α-cristobalite SiO2(101) slab terminated by 2.4 Me3SiO and 2.4 OH groups per nm² of surface, C atom (in a molecule with no bond to the surface; bonded to H and 2 C; one of 5 alike) of intact adsorbed benzaldehyde, surface coverage 0.61 nm⁻²; r2SCAN+rVV10 (remark: one of several forms of this termination; at best metastable, as a reacted form is lower); C-H bond distance: 1.08 Å; minimum bond distance r_min(C–C): 1.38 Å; longest C–C bond length: 1.40 Å; vertical position with respect to the top non-H surface atom prior to adsorption: 2.3 Å
Ni_i in amorphous Zn2SiO4, charge q = +3, E_F − E_VBM = E_g/2, mean of the per-cell minimum-energy sites; PBEsol on r2SCAN geometries (remark: not checked against measurements; a learned potential made the glass); solution energy with bulk nickel as the reference state: 1.50 eV; solution energy relative to a free nickel atom: -3.96 eV
a-InGaZnO (In:Ga:Zn = 3:2:1), O atom (bonded to 2 In and 1 Ga; 2.58 Å from the defect) at interstitial H (charge +1; as a hydroxyl; nearest metals In at 2.6 Å, In at 2.7 Å, In at 2.7 Å, Ga at 2.8 Å and In at 3.0 Å); HSE06 on r2SCAN geometries (remark: such values missed their lab check; a learned potential made the glass); electric quadrupole coupling constant C_Q of the O-17 nucleus: 3.67 MHz
surface reaction HCOOH_ads → COOH_ads + H_ads on Mo(321) with 1.2 × 10¹⁴ cm⁻² of preadsorbed C6H6, surface cell area 1.67 nm²; RPBE//rev-vdW-DF2 (remark: any barrier to entering the layer is left out); TS energy vs. gas-phase reactant: -0.63 eV